Calculated properties

According to HSE, Cs2VI2Cl4 in Immm has a maximum absolute site-projected moment within V spheres of 0.99 Bohr magnetons. According to HSE, Li3Mn(PO4)2 in C2/c has a maximum absolute site-projected moment within Mn spheres of 3.27 Bohr magnetons. According to HSE, Cu2(OH)3Cl in Pnma has a maximum absolute site-projected moment within Cu spheres of 0.78 Bohr magnetons. At the HSE level, SrMg2VF8 in Cmmm shows a maximum absolute site-projected moment within V spheres of 2.28 Bohr magnetons. According to HSE, AgCo2GaF8 in C2/m has a maximum absolute site-projected moment within Co spheres of 2.65 Bohr magnetons. At the HSE level, CaFe4(PO4)4 in P1 shows a maximum absolute site-projected moment within Fe spheres of 3.89 Bohr magnetons and a maximum absolute site-projected moment within O spheres of 0.12 Bohr magnetons. According to HSE, Cu2NiO4 in C2/c has a maximum absolute site-projected moment within Ni spheres of 1.72 Bohr magnetons. According to HSE, Y2FePuO8 in Cmmm has a maximum absolute site-projected moment within Fe spheres of 3.91 Bohr magnetons, a maximum absolute site-projected moment within Pu spheres of 1.37 Bohr magnetons and a maximum absolute site-projected moment within O spheres of 0.13 Bohr magnetons.